Simulation summary

* C10H12As2O4 (P-1): HISS+SOC (remark: doubtful) hole effective mass mh* harmonically averaged over directions 3.368 m0
* Li2MnSiSe4 (I-42m), +0.75% isotropic strain within the (001) plane: DFT (r2SCAN) (remark: doubtful) hole effective mass mh* harmonically averaged over directions 1.493 m0
* CO2 (Cmce), under an applied pressure of 0.5 GPa: DFT (r2SCAN) hole effective mass mh* harmonically averaged over directions 2.570 m0
* Sr2Cu2MgO2Se2 (I4/mmm), at 8 GPa: DFT (r2SCAN) hole effective mass mh* harmonically averaged over directions 0.617 m0
* SrNiO3 (P63mc): DFT (PBEsol) hole effective mass mh* harmonically averaged over directions 3.740 m0, VRH shear modulus G 24.05 GPa, Hill Young's modulus EH 65.80 GPa, elastic stiffness coefficient c11 166.6 GPa, elastic stiffness coefficient c12 52.50 GPa
* In2AlGa2P4As (Cm), +1.2% uniaxial strain along [100]: DFT (PBEsol) hole effective mass mh* harmonically averaged over directions 0.183 m0, E(ε) − E(0) 1.117 meV atom⁻¹, uniaxial stress (tension positive) 1.366 GPa
* Li3ReO4 (Imm2): DFT (r2SCAN) (remark: doubtful) hole effective mass mh* harmonically averaged over directions 0.763 m0
* Rb4BeAsP (Cm): r2SCAN+D3(BJ)-ATM (remark: doubtful) hole effective mass mh* harmonically averaged over directions 1.982 m0
* C26H18N4Ni (Cmc21), at 1.5 GPa: rVV10 (remark: doubtful: the cell isn't fully relaxed) hole effective mass mh* harmonically averaged over directions 4.097 m0
* H4MnAs3NS6 (R3), +2.25% biaxial strain parallel to (0001), zero out-of-plane strain: r2SCAN+rVV10 hole effective mass mh* harmonically averaged over directions 2.068 m0, maximum spin magnetic moment on a single atom 4.446 Bohr magnetons, E(ε) − E(0) 4.414 meV atom⁻¹, ⟨σ∥⟩ (tension positive) 1.659 GPa
* SnSc2Se2Te2 (C2), ordered C2 structure: DFT (LDA) hole effective mass mh* harmonically averaged over directions 0.325 m0
* CuSbS2 (R3m): DFT (LDA) hole effective mass mh* harmonically averaged over directions 0.250 m0
* SnGe4Se3Te2 (I4mm), +2% biaxial strain in the (110) plane: LAK hole effective mass mh* harmonically averaged over directions 0.112 m0
* BaSrAgBi (F-43m): DFT (r2SCAN) (remark: doubtful: the gap is so narrow that the bands may be inverted) hole effective mass mh* harmonically averaged over directions 0.184 m0
* Sb2TeO6 (Cmce): DFT (r2SCAN) (remark: doubtful: it relaxed to a cell whose proportions differ from the given one's by over 8%) hole effective mass mh* harmonically averaged over directions 1.561 m0, median optical excitation energy 7.152 eV
* palmierite-type Sr3V2O8, +3% biaxial strain parallel to (0001), zero out-of-plane strain: r2SCAN-L (remark: doubtful) hole effective mass mh* harmonically averaged over directions 2.483 m0